| Formula | Symmetry | Functional | Bulk modulus B0 [GPa] | measured |
|---|---|---|---|---|
| GdGa | Cmcm, orthorhombic | r2SCAN | 67 | - |
| Na2AuAs | Cmcm, orthorhombic | r2SCAN | 34 | - |
| ScZr2Bi | P42/mmc, tetragonal | r2SCAN | 88 | - |
| InS | Fm-3m, cubic | r²SCAN+rVV10 | 69 | - |
| La3SnO | Pm-3m, cubic | r2SCAN | 75 | - |
| CaMg3GeN4 | Cm, monoclinic | r2SCAN | 120 | - |
| D023 HfAl3 | - | r2SCAN | 114 | - |
| Tm2Ta2C3 | C2/m, monoclinic | r2SCAN | 172 | - |
| Hf2NbMn3 | Amm2, orthorhombic | r2SCAN | 101 | - |
| Sc3Se2S2 | C2/m, monoclinic | r2SCAN | 67 | - |
| Sr2P | R-3m | r2SCAN | 17 | - |
| Sc5SbSe4 | C2/m, monoclinic | r2SCAN | 82 | - |
| wurtzite CdS | - | r²SCAN+rVV10 | 63 | bulk modulus = 61.5 GPa |
| SrAlSi | P-6m2, hexagonal | PBEsol | 56 | - |
| CsNdHgTe3 | Cmcm, orthorhombic | r²SCAN+rVV10 | 21 | - |
| Rb2TiTeS2 | Cmcm | r²SCAN+rVV10 | 26 | - |